Simulation summary

We ran harmonic transition-state theory on rev-vdW-DF2 on the reaction CH3CH(CH3)CH(CH3)CH3* → CH3CH(CH3)C(CH3)CH3* + H* on Ru(10-15) (remark: this method missed its lab check on barriers) and found that its base-10 logarithm of the forward reaction rate constant in s⁻¹ at 200 °C is 9.3, its base-10 logarithm of the forward reaction rate constant in s⁻¹ at 300 °C is 9.8, its base-10 logarithm of the forward reaction rate constant in s⁻¹ at 400 °C is 10.1, its log10 of the reverse rate coefficient in s⁻¹ per surface site at 300 °C, for unit coverages of the reacting species is 6.2 and its reactive sticking coefficient at 300 °C (log10) is 0.0.